First-principles data

HSE06 predicts that rhombohedral Pb₂LuTaO₆ (No. 146) has a cell volume per atom of 14.5 A^3/atom.